DFT results

MgZnHg₂O₄ [P1̄, triclinic] by HSE06 hybrid DFT → volumetric mass density 8.659 g cm⁻³, avg. NN distance rNN 2.011 Å, a-axis length 3.166 Å, b 5.782 Å, unit-cell edge length c 6.414 Å, average distance from Mg to its 6 nearest neighbors 2.140 Å